First-principles data

When Ti3Ir (Immm) is calculated with DFT-PBEsol, the density of states within about 0.4 eV of the Fermi level is 1.015 states/eV per atom.
When CoGe4Ir3Ti4 (Pm) is calculated with hybrid DFT (HSE06), the density of states within about 0.4 eV of the Fermi level is 0.351 states/eV per atom and the energy of mixing from TiIrGe and TiCoGe in the Pnma structure is -3.175 meV/atom.
When Mg4La4BiSb3O2 (Amm2) is calculated with DFT-PBEsol, the density of states within about 0.4 eV of the Fermi level is 0.461 states/eV per atom and the energy of mixing from Mg2La2Sb2O and Mg2La2Bi2O in the I4/mmm structure is 1.423 meV/atom.
We ran DFT (LDA) on a gallium atom occupying a platinum lattice site (Ga(Pt)) (site 3 of 3) in AuPt5 (P4/mmm) (1 out of 20) and found that its density of states within about 0.4 eV of the Fermi level is 1.180 states/eV per atom.
We ran MVS on Hf2VC3 (I4/mmm) and found that its density of states within about 0.4 eV of the Fermi level is 0.371 states/eV per atom.
We ran DFT (r2SCAN) on a neutral Ba vacancy (12-fold site) in Ba2Sr2Cu (P4/mmm) (30-atom cell) and found that its density of states within about 0.4 eV of the Fermi level is 1.054 states/eV per atom.
When a neutral vacancy on the nickel sublattice (V(Ni)) (site 1 of 5) in CrGaNi14 (P4/mmm) (cell size N_atoms = 32) is calculated with DFT-PBEsol, the density of states within about 0.4 eV of the Fermi level is 1.381 states/eV per atom, the spin polarisation near the Fermi level is -30.60 %, the net spin moment of the cell is 10.38 μB and the largest spin moment on one atom is 0.761 μB.
When Ca2Pt3RuSi4 (P-4m2) is calculated with DFT-PBEsol, the density of states within about 0.4 eV of the Fermi level is 0.381 states/eV per atom.
We ran r²SCAN+SOC on BaGe2Sr (Pmc21) and found that its density of states within about 0.4 eV of the Fermi level is 0.375 states/eV per atom.
We ran DFT (r2SCAN) on a tin atom occupying a lead lattice site (Sn(Pb)) in LaPbPd (P31m) (1 out of 9) and found that its density of states within about 0.4 eV of the Fermi level is 0.394 states/eV per atom.
When neutral hydrogen in an interstitial position (H(i)) in BaCaFeO6Sr (F-43m) (cell size N_atoms = 30) is calculated with BEEF-vdW, the density of states within about 0.4 eV of the Fermi level is 0.368 states/eV per atom, the spin polarisation near the Fermi level is -52.27 %, the net spin moment of the cell is 11 μB and the largest spin moment on one atom is 2.293 μB.
We ran DFT (r2SCAN) on Zr substituting for Y in Y2CuSe (R-3m) (1 in 14) and found that its density of states within about 0.4 eV of the Fermi level is 0.665 states/eV per atom.
We ran hybrid DFT (HSE06) on La7BiSb2N2 (I4/mmm) and found that its density of states within about 0.4 eV of the Fermi level is 0.623 states/eV per atom.
We ran DFT-PBEsol on AlBa2O6W (Fm-3m) and found that its density of states within about 0.4 eV of the Fermi level is 0.428 states/eV per atom.
We ran AM05 on Al2GaGeRhSc3Sn (Pm) and found that its density of states within about 0.4 eV of the Fermi level is 0.374 states/eV per atom.
When Ag11CuSbSn3 (Pmm2) is calculated with DFT (r2SCAN), the density of states within about 0.4 eV of the Fermi level is 0.255 states/eV per atom.
We ran DFT (r2SCAN) on an indium atom occupying a silicon lattice site (In(Si)) in CFe6Si2 (P-62m) (1 out of 6) and found that its density of states within about 0.4 eV of the Fermi level is 0.449 states/eV per atom, its spin polarisation near the Fermi level is -54.82 %, its net spin moment of the cell is 39.49 μB and its largest spin moment on one atom is 2.525 μB.
When a chlorine atom occupying a nitrogen lattice site (Cl(N)) in NOY2 (R-3m) (1 out of 7) is calculated with r²SCAN+D3(BJ)-ATM, the density of states within about 0.4 eV of the Fermi level is 0.252 states/eV per atom.
When a neutral vacancy on the gold sublattice (V(Au)) (next to 6 Ag and 6 Au) in Ag2Au3 (P4/m) (cell size N_atoms = 30) is calculated with DFT (r2SCAN), the density of states within about 0.4 eV of the Fermi level is 0.255 states/eV per atom.
We ran HSE12 on CoSn4 (I41/acd) and found that its density of states within about 0.4 eV of the Fermi level is 0.275 states/eV per atom.
When a strontium atom occupying a calcium lattice site (Sr(Ca)) (8-fold site) in Ca3Ir2Si4 (C2/m) (1 out of 9) is calculated with DFT (r2SCAN), the density of states within about 0.4 eV of the Fermi level is 0.389 states/eV per atom.
We ran r²SCAN+SOC on a molybdenum atom occupying a niobium lattice site (Mo(Nb)) in Ge2Nb (P3212) (1 out of 9) and found that its density of states within about 0.4 eV of the Fermi level is 0.332 states/eV per atom.
We ran hybrid DFT (HSE06) on a neutral C interstitial in Y3N2 (R-3m) (35-atom cell) and found that its density of states within about 0.4 eV of the Fermi level is 0.391 states/eV per atom.
When W substituting for Co in delafossite PdCoO2 (R-3m) (25% W) is calculated with DFT (LDA), the density of states within about 0.4 eV of the Fermi level is 0.642 states/eV per atom.